With r²SCAN ΔSCF, we obtain for F(O)–V(Si) in α-quartz SiO2 (charge -3, atom: F with 1 Si at 1.58 Å, part of the defect) (remark: such values missed their lab check, which had only other elements) a final-state contribution to the F 1s core-level shift relative to F on the O site in charge state +1 of 0.19 eV.